Calculated properties

AuRhIn$_2$ (space group P4/mmm) / r2SCAN / average DOS within approximately ±0.2 eV of the Fermi level: 0.408 states/eV per atom / mean magnitude of the group velocity on the Fermi surface: 7.555 10⁵ m/s / polarization-averaged intraband plasma energy: 6.424 eV / unscreened plasma energy in the basal plane: 6.705 eV / bare c-axis plasma frequency ω$_p$,c: 5.821 eV / ρ × λ (directional average): 10.42 10⁻¹⁶ Ω m²
Ba$_2$SiS$_4$ (barium orthothiosilicate) (space group P2$_1$/m) / SevenNet-l3i5 (machine-learned potential) / enthalpy of formation: -1.65 eV per atom
Al$_4$InNAs$_4$ (space group Imm2) / HSE06 / enthalpy of formation: -0.55 eV per atom
SrHfF$_6$ (space group Fm$\bar{3}$m), started as Fm-3m / PBEsol / static dielectric constant ε$_0$: 5.3